| Crystal | Theory | Nearest Rh neighbor distance in the transition-state geometry of the most favorable hop [Å] | Adatom height at the transition state of the easiest hop, relative to the clean surface's outermost atom [Å] | Bader charge at the saddle point for the most favorable hop [e] | Magnitude of the adatom's Hirshfeld spin moment at the transition state of the lowest-barrier hop [Bohr magnetons] |
|---|---|---|---|---|---|
| single rhenium atom on the (110) face of rhodium | PBEsol | 2.31 | 0.76 | 0.39 | 0.00 |